Calculated properties

Mg$_{4}$SnSb (P4/mmm, #123), (101) surface, 11.8 Å thin film; PBEsol; electron work function: 2.90 eV
trirutile MgBi$_{2}$O$_{6}$, Ag$_{\mathrm{Bi}}$ defect, 1 out of 8; PBEsol; ΔE$_{sub}$: 5.04 eV
Ti$_{2}$NbMo$_{3}$ (Amm2, #38), (010) surface, 8.7 Å thin film; LDA; density of electronic states g(E) within roughly 0.2 eV on either side of the Fermi level: 1.302 states/eV per atom
Nb$_{2}$WMo (F$\bar{4}$3m, #216), neutral Nb$_{\mathrm{Mo}}$ defect, 32-atom supercell, referenced to the pure elements; SCAN (remark: doubtful: it includes the strain energy of another functional's geometry); ΔE$_{f}$: 0.14 eV
Cu2CoBr4 (I-42m); HISS; total magnetic moment per atom: 0.43 μB per atom
In$_{2}$Al$_{4}$N$_{5}$As (P3m1, #156), neutral Al$_{\mathrm{i}}$ defect, 48-atom supercell, referenced to the pure elements; PBEsol (remark: doubtful); ΔE$_{f}$: 2.73 eV
NaRhS$_{2}$ (P$\bar{3}$m1, #164), (10$\bar{1}$0) surface, 9.3 Å thin film; HSE06; conduction band minimum below the vacuum level: 4.33 eV
La$_{6}$Rh$_{4}$Pd (I$\bar{4}$2m, #121), Zn$_{\mathrm{Pd}}$ defect, 1 out of 4; PBEsol; density of electronic states g(E) within roughly 0.4 eV on either side of the Fermi level: 0.678 states/eV per atom
KLi$_{2}$SbSe$_{4}$ (I$\bar{4}$2m, #121), Br$_{\mathrm{Se}}$ defect, 1 out of 16; PET-OMat-S (machine-learned potential); ΔE$_{sub}$: -0.51 eV
NiGe (P4/nmm), (001) surface, 9.6 Å film; HSE06 (remark: doubtful: the k-mesh, or the interpolation on it, may be too coarse); electron work function: 4.64 eV
Ru6Pt (R-3m); PBEsol; density of electronic states g(E) within roughly 0.2 eV on either side of the Fermi level: 1.088 states/eV per atom
Ni$_{2}$As (Fm$\bar{3}$m, #225); BLYP; calculated electronic band gap: 0.00 eV
TaCuGe (Pnma, #62); PET-OMAD-S (machine-learned potential); formation energy per atom: -0.23 eV per atom
CaSiN$_{2}$ (Pna2$_{1}$, #33), C$_{\mathrm{N}}$ defect (site 1 of 2), 1 out of 16; vdW-DF-cx; total magnetic moment per cell: 1 μB; maximum site-projected spin moment: 0.297 μB
K$_{3}$SiTe$_{3}$ (C2/m, #12), neutral V$_{\mathrm{Te}}$ defect (7-fold site), periodic cell with 28 atoms; HSE06; calculated max. energy gap near E$_{F}$: 2.171 eV; calculated gap between the highest occupied and lowest unoccupied levels: 2.171 eV
Y5RuCu4 (P4/mmm), (101) surface, 10.0 Å film; PET-OMAD-S (machine-learned potential); surface energy γ: 1.39 J/m^2